Computed values

- trigonal Mg2Al2Se3S2 in P-3m1: r2SCAN+rVV10 shifted to the HSE06 gap long-wavelength limit of the optical refractive index n_∞ 2.30, ε_∞ 5.30, 589 nm refractive index 2.40, long-wavelength Δn 0.021, double refraction for 589 nm light 0.029, direct absorption onset at α = 1 μm⁻¹ 3.46 eV